DFT results

We ran r²SCAN on migration of the O interstitial in Ta2N (P-31m) ((001) in-plane diffusion, highest-lying saddle configuration, oxygen neighboured by 4 Ta) (remark: rough, from a coarse k-mesh) and found that its trace of the relaxation volume tensor is 7.0 Å^3.

When the reaction Y* + 3 F* + C2H6(g) → Y vacancy + YF2(C2H5)(g) + HF(g) at a top Y atom (originally bonded to 8 F) on YF3(010) (1.66 nm² surface cell) is calculated with RPBE//r²SCAN+rVV10 (remark: r2SCAN+rVV10 missed its lab check on which materials etch), the total reaction energy per atom removed is 6.20 eV.

We ran r²SCAN+rVV10 on a substrate-free HfO2 film with a thickness of 5 cation layers, cut parallel to the (011) plane of the polar Pca21 crystal (polar axis [001], no adsorbates) (remark: not checked against measurements; includes the effect of the field from its faces' net charge) and found that its surface excess energy per unit area relative to the parent crystal, averaged over both sides is 2.145 J/m2 and its relative energy ΔE referenced to monoclinic P21/c bulk is 1039.5 meV per cation.

When gaseous SiEtF3 (name: ethyltrifluorosilane) is calculated with ωB97X-D3(BJ), the Hirshfeld partial charge on silicon is 0.58 e, the q_Hirshfeld(Et) is -0.02 e and the Hirshfeld (stockholder) charge of each F atom is -0.19 e.

When the reaction O-H* + HfCl4 → O-HfCl3* + HCl at a full inhibitor layer of (dimethylamino)trimethylsilane (bound by SiMe3(NMe2) + H* → SiC3H9* + C2H7N; 2.0 per nm²) on β-Si3N4(0001) with 6.0 OH and 6.0 NH per nm² (1.50 nm² cell, gas at 10 Pa) is calculated with transition-state theory on ωB97M-V//r²SCAN+rVV10 (remark: not checked against measurements; from a constrained structure, not a true saddle; the slab has a lower form; with estimated vibrations), the common logarithm of the net per-site reaction rate in s⁻¹ at 150 °C, competition from other reactions ignored is -10.2, the common logarithm of the net per-site reaction rate in s⁻¹ at 250 °C, competition from other reactions ignored is -8.5 and the common logarithm of the net per-site reaction rate in s⁻¹ at 350 °C, competition from other reactions ignored is -7.3.

We ran transition-state theory on rev-vdW-DF2//r²SCAN+rVV10 on the reaction O-H* + Ru(cymene)(chd) → O-Ru(chd)(cymene·H)* (Ru(cymene)(chd) = (1,3-cyclohexadiene)(p-cymene)ruthenium) at a full inhibitor layer of (dimethylamino)trimethylsilane (bound by SiMe3(NMe2) + H* → SiC3H9* + C2H7N; 0.7 per nm²) on model SiOCH: methylated a-SiO2, 2.8 Si-CH3 nm⁻², 1.4 OH nm⁻² (A = 1.45 nm², P = 10 Pa) (remark: not checked against measurements; an unconfirmed saddle; one patch of a glass that a learned potential made; the product can fall back, so it assumes a further step that takes 1 s; the slab may have a lower form; with estimated vibrations) and found that its common logarithm of the net per-site reaction rate in s⁻¹ at 150 °C, competition from other reactions ignored is -25.1, its common logarithm of the net per-site reaction rate in s⁻¹ at 250 °C, competition from other reactions ignored is -23.4 and its common logarithm of the net per-site reaction rate in s⁻¹ at 350 °C, competition from other reactions ignored is -22.3.

We ran B2GP-PLYP-D3(BJ)//ωB97X-D3(BJ) on gaseous MoO(acac) (name: (acetylacetonato)oxomolybdenum) (remark: a ground state's spin is unsure) and found that its ΔE_el(doublet → quartet) is 0.17 eV.

We ran RPBE//rev-vdW-DF2 on the CF adsorbate on Ir(111) (remark: the same calculation in rev-vdW-DF2 missed its lab check) and found that its formation energy E_f with respect to gaseous CH4, HF and H2 is 1.56 eV.

We ran LDA on r²SCAN geometries on the γ-line for a rigid shift of 1/2[1-10] on the (111) plane of InAs (F-43m) (shuffle-set slip, 2×10²⁰ valence-band holes per cubic centimeter) (remark: not checked against measurements) and found that its γ_us (normal and lateral relaxation) is 688 mJ/m².

We ran BEEF-vdW on rescaled rev-vdW-DF2 geometries on Hf_Si in δ-Ni2Si(100) (Ni termination, depth 3.5 Å) (lattice constants ordered b < a < c) (remark: the same calculation in rev-vdW-DF2 missed its lab check on pure metals; the clean slab may be magnetic; metastable, as a structure with a displaced host atom lies lower) and found that its Hf_Si defect formation energy with chemical potentials from solid Hf and solid Si is 1.02 eV.

When an O atom (bonded to 2 In and 1 Ga at 1.83 to 2.15 Å) in low-density amorphous structure of InGaZnO4 at 5.53 grams per cubic centimetre (undefected host, quenched structure no. 8) is calculated with r²SCAN (remark: such values missed their lab check; a learned potential made the glass), the ¹⁷O quadrupolar coupling constant C_Q is 4.36 MHz and the η_Q is 0.53.

We ran RPBE//rev-vdW-DF2 on the reaction Co(acac)2* → Co(CH3C(O)CHC(CH2)O)(acac)* + H* on Al/Co-terminated CoAl(110) (acac: acetylacetonate) (remark: the reactant is unbound in this method, so this means little; the top lies below the separated reactants or products) and found that its transition-state energy relative to the adsorbed reactant is -0.20 eV.

When adsorbed atomic O on the (100) surface of Cu (Fm-3m) (unreconstructed, with the step along [011], on the vicinal (9 -1 1) surface with terraces 11.4 Å wide, one O per 7.6 Å of step, with O at the step, bonded to 2 Cu of the step's edge and 2 Cu of the terrace) is calculated with GGA-PBEsol, the height h above the ideal (unrelaxed) step edge is 0.80 angstrom, the lateral position relative to the bulk-terminated step edge (lower-terrace side positive) is -1.25 angstrom and the minimum O-Cu distance is 1.95 angstrom.

When the gas-phase ion-pair formation e⁻ + CF3NO → CF2NO⁺ (much stretched) + F⁻ + e⁻ (parent molecule: trifluoronitrosomethane) is calculated with r²SCAN-D4//ωB97X-D3(BJ) (remark: not checked against measurements; a ground state's spin is unsure; DFT may falsely share the charge between the ion's pieces), the thermochemical reaction threshold ΔE(0 K) is 10.49 eV.

We ran scalar-relativistic MP2 on an isolated pair of neutral Na and Bi atoms (lowest electronic state found, head-on collision, by centre-of-mass energy) (remark: not checked against measurements) and found that its closest-approach distance at 1000 eV is 0.557 angstrom and its closest-approach distance at 3000 eV is 0.383 angstrom.

When a pair of neutral Ni and Os atoms in vacuum (pair energy minus the sum of the isolated-atom energies, lowest state found) is calculated with scalar-relativistic Hartree-Fock (remark: not checked against measurements; lacks spin-orbit coupling, which matters here), the V(r = 1.6 Å) is 11.80 eV, the V(r = 1.8 Å) is 5.213 eV and the V(r = 2 Å) is 2.226 eV.

We ran r²SCAN-D4//ωB97X-D3(BJ) on dissociative electron attachment to gas-phase SbBr3 yielding SbBr2⁻ + Br (remark: not checked against measurements; a ground state's spin is unsure) and found that its thermochemical reaction threshold ΔE(0 K) is 0.80 eV.

We ran ωB97X-D3(BJ) on gaseous CuCp(PF3) (name: (cyclopentadienyl)(trifluorophosphine)copper) and found that its zero-point energy is 2.582 eV.

We ran r²SCAN+rVV10 on Ca and Si co-doped wurtzite AlN (8.33% and 8.33% of cation sites, respectively) ((0001) film, -1% biaxial strain, Al40Ca4Si4N48 SQS cell, homogeneous polarization switching via the h-BN-like structure) and found that its mean distance moved by the anions relative to the cations is 1.231 angstrom and its effective charge of an anion over its travel is -2.96 e.

We ran scalar-relativistic MP2 on a pair of neutral Cl and Br atoms in vacuum (pair energy minus the sum of the isolated-atom energies, lowest state found) (remark: not checked against measurements) and found that its V(r = 0.9 Å) is 169.7 eV, its V(r = 1 Å) is 112.0 eV, its V(r = 1.1 Å) is 72.28 eV, its V(r = 1.2 Å) is 45.52 eV, its V(r = 1.3 Å) is 27.83 eV and its V(r = 1.4 Å) is 16.29 eV.

When an O atom (of a hydroxyl; neighbours Zn at 1.96 Å (which has 4 O), In at 2.13 Å (5 O); H at 0.979 Å; 0.98 Å from the defect) at interstitial H (charge +1; as a hydroxyl; nearest metals Zn at 2.3 Å, In at 2.5 Å, Zn at 2.6 Å, In at 2.7 Å and Zn at 3.2 Å) in a-In–Ga–Zn–O with cation ratio In:Ga:Zn = 1:1:2 (broadening width 1 eV, energies corrected to reproduce the experimental peak in ZnO) is calculated with r²SCAN with half a core hole (remark: not checked against measurements; a learned potential made the glass), the O K-edge XANES peak cross-section (only peak) is 1.38 Mb.

When the gas-phase reaction ZrCl3(NEtMe) → ZrCl2(NEtMe) + Cl is calculated with ωB97M-V//PBE0-D3(BJ) in PySCF (remark: not checked against measurements), the reaction enthalpy for bond cleavage at 298 K is 488.2 kJ mol⁻¹.

When the gas-phase reaction HN(CH3)2 + Si(OH)(OSiH3)3 → H2O + Si(OSiH3)3(N(CH3)2) (second reactant: a molecular model of a lone silanol; surface modeled: silica) is calculated with PW6B95-D3(BJ)//ωB97X-D3(BJ) (remark: not checked against measurements), the TS enthalpy at 298 K relative to separated reactants (singlet pathway, step 2 of 2) is 77.0 kJ mol⁻¹.

We ran r²SCAN+rVV10 on the reaction In(CH3)2* + F* + Al(CH3)3(g) → In(CH3)3* + AlF(CH3)2(g) at a top In atom (originally bonded to 3 O and 3 F) on fluorinated bixbyite In2O3(111), with 3.4 F per nm² (1.78 nm² cell) (remark: not checked against measurements; a state may be metastable) and found that its reaction energy of the ligand's uptake is 0.22 eV.